crystal & space group & theory & result \\
\hline
MoPt12In3 & P4/mmm & r²SCAN & electronic density of states N(E$_{F}$) with SO coupling 0.50 per eV per atom \\
Bi$_{2}$Au$_{6}$Ba & No. 71 & r2SCAN+rVV10 & electronic density of states N(E$_{F}$) with SO coupling 0.39 per eV per atom \\
Al$_{4}$Ir$_{5}$V & No. 123 & r²SCAN & electronic density of states N(E$_{F}$) with SO coupling 0.21 per eV per atom; cohesion energy calculated with SO coupling 6.01 eV per atom \\
AlIr$_{2}$Co$_{2}$Mn$_{2}$Si & No. 115 & r²SCAN & electronic density of states N(E$_{F}$) with SO coupling 0.32 per eV per atom; cohesion energy calculated with SO coupling 5.18 eV per atom \\